Crystal  Symmetry  Case  Theory  Remark  Result
Sn2Si6C2Ge5P  Cm  intermediate pair configuration  GGA-PBEsol  -  density of states within about 0.4 eV of the Fermi level 0.158 states/eV per atom; interaction energy of the pair (negative for attraction) -0.040 eV
Ta7W5  Cmmm  -  HSE  -  density of states within about 0.4 eV of the Fermi level 0.680 states/eV per atom
YGe  C2/c  neutral C interstitial, 32-atom cell  DFT-LDA  -  density of states within about 0.4 eV of the Fermi level 0.562 states/eV per atom
ZrNi5As  P4/mmm  Sn_As, substituted fraction x = 1/4  GGA-PBEsol  -  density of states within about 0.4 eV of the Fermi level 0.417 states/eV per atom
WAl12  Im-3  Hg_Al, substituted fraction x = 1/24  TM  -  density of states within about 0.4 eV of the Fermi level 0.385 states/eV per atom
Ba2Ag4Bi3Sb  C222  Ge substituting for Bi (5-fold site), 1 in 9  r²SCAN  -  density of states within about 0.4 eV of the Fermi level 0.363 states/eV per atom
NbWCo4  P-3m1  Fe_Co (site 1 of 3), substituted fraction x = 1/24  r²SCAN  -  density of states within about 0.4 eV of the Fermi level 1.074 states/eV per atom; spin polarisation near the Fermi level -27.04 %; net spin moment of the cell 43.94 μB; largest spin moment on one atom 2.758 μB
MgSc3N  P1  V_Sc^{0} (site 3 of 6), cell size N_atoms = 30  DFT-LDA  -  density of states within about 0.4 eV of the Fermi level 1.026 states/eV per atom
Mo4GaGeC2  P-6m2  Sb_Ge, substituted fraction x = 1/4  HSEsol  -  density of states within about 0.4 eV of the Fermi level 0.453 states/eV per atom
Au7Ag5  C2/m  Pd_Ag (next to 5 Ag and 7 Au), substituted fraction x = 1/15  r2SCAN+rVV10+SOC  -  density of states within about 0.4 eV of the Fermi level 0.265 states/eV per atom
TiVPd4  C2/m  -  optPBE-vdW  -  density of states within about 0.4 eV of the Fermi level 0.868 states/eV per atom
5H-CaAlSi  -  Cd_Ca (site 3 of 3), substituted fraction x = 1/15  vdW-DF2  -  density of states within about 0.4 eV of the Fermi level 0.313 states/eV per atom
Ni9InSb2  P4/mmm  Ga_In, substituted fraction x = 1/4  r2SCAN+SOC  -  density of states within about 0.4 eV of the Fermi level 0.651 states/eV per atom
Y4N3  Pm-3m  C_N, substituted fraction x = 1/24  BLYP  -  density of states within about 0.4 eV of the Fermi level 0.342 states/eV per atom
Ca2Ir4ZnGa3  P-4m2  -  GGA-PBEsol  -  density of states within about 0.4 eV of the Fermi level 0.409 states/eV per atom
BaSr2TiAl2O9  P-3m1  -  MS2  doubtful: the average over energy may be far from the value at the Fermi level itself, and can even change the other way  density of states within about 0.4 eV of the Fermi level 0.606 states/eV per atom
LaNiAl4Ge2  R-3m  V_La^{0}, cell size N_atoms = 32  GGA-PBEsol  -  density of states within about 0.4 eV of the Fermi level 0.349 states/eV per atom
W4Ni3  P1  Ti_W (site 2 of 4), substituted fraction x = 1/16  HSE  -  density of states within about 0.4 eV of the Fermi level 0.634 states/eV per atom
1T-VS2  P-3m1  -  HSE06+D3(BJ)  -  density of states within about 0.4 eV of the Fermi level 0.054 states/eV per atom; spin polarisation near the Fermi level 56.55 %; largest spin moment on one atom 1.158 μB
Y2AuZn7  C222  Al_Zn (site 2 of 5), substituted fraction x = 1/21  r2SCAN+rVV10  -  density of states within about 0.4 eV of the Fermi level 0.475 states/eV per atom
Cu2GeTe3  Cm  Nb_Ge, substituted fraction x = 1/5  HSE  -  density of states within about 0.4 eV of the Fermi level 0.177 states/eV per atom
LaZrAs  P4/nmm  neutral La-on-Zr antisite, 24-atom cell  r²SCAN  -  density of states within about 0.4 eV of the Fermi level 0.840 states/eV per atom
TaW3S5Se3  P3m1  Sb_W (site 1 of 3), substituted fraction x = 1/9  r²SCAN  -  density of states within about 0.4 eV of the Fermi level 0.260 states/eV per atom
FeRh2S4  I41/amd  Br_S, substituted fraction x = 1/16  AM05  -  density of states within about 0.4 eV of the Fermi level 0.569 states/eV per atom; largest spin moment on one atom 1.402 μB